Simulation summary

sodium nickel zinc oxide (Na₂NiZnO₄) [No. 10] (uniaxially strained by -1.2% along [100]) was studied in DFT (PBEsol), where its lowest zone-center optical phonon frequency (negative if imaginary) equals 141.7 cm^-1.
magnesium zinc oxide (MgZnO₂) [No. 115] was studied in DFT (PBEsol), where its lowest zone-center optical phonon frequency (negative if imaginary) equals 181.2 cm^-1, its mean phonon thermal conductivity κph at a temperature of 300 K equals 40.69 W/(m·K), its κ_lat ⊥ c at 300 K equals 44.76 W/(m·K), its lattice contribution to the c-axis thermal conductivity at 300 K equals 32.54 W/(m·K) and its average lattice thermal conductivity of the isotopically pure crystal at 300 K equals 44.28 W/(m·K).
Within PET-MAD-S 1.6 (machine-learned potential), AlBAs₂ [No. 115] ((001) biaxial strain, ε = -1.5%) is found to have a lowest zone-center optical phonon frequency (negative if imaginary) of 88.99 cm^-1.
Within HSE03, intermetallic MgYAlPb₂ [No. 156] is found to have a lowest zone-center optical phonon frequency (negative if imaginary) of 57.44 cm^-1.
Within DFT (PBEsol), Mg₂Zn₂Se₃Te [No. 5] (cell parameters taken from Cd₂Zn₂Se₃Te) is found to have a lowest zone-center optical phonon frequency (negative if imaginary) of 66.18 cm^-1.
C40 chromium disilicide ((0001)-plane biaxial strain: -3%, cell clamped out of plane) was studied in PET-MAD-S 1.6 (machine-learned potential), where its lowest zone-center optical phonon frequency (negative if imaginary) equals 216.5 cm^-1.
Within HSEsol+SOC, lithium yttrium sulfide (LiYS₂) [No. 141] is found to have a lowest zone-center optical phonon frequency (negative if imaginary) of 109.4 cm^-1.
Ir2AuZn4 [Cmmm] was studied in SevenNet-l3i5 (machine-learned potential), where its lowest zone-center optical phonon frequency (negative if imaginary) equals 48.84 cm^-1.
InZnAs2 [P2/m] was studied in PET-OMat-S (machine-learned potential), where its lowest zone-center optical phonon frequency (negative if imaginary) equals 33.80 cm^-1.
Sr₂Na₂NiO₂Se₂ [No. 139] was studied in r2SCAN meta-GGA (remark: doubtful), where its lowest zone-center optical phonon frequency (negative if imaginary) equals -29.76 cm^-1.
Within r2SCAN meta-GGA, lithium scandium bismuth telluride (Li₂ScBiTe₄) [No. 10] is found to have a lowest zone-center optical phonon frequency (negative if imaginary) of 37.30 cm^-1.
Within HSE06 hybrid DFT, calcium rhodium silicide (CaRhSi) [No. 129] is found to have a lowest zone-center optical phonon frequency (negative if imaginary) of 163.3 cm^-1.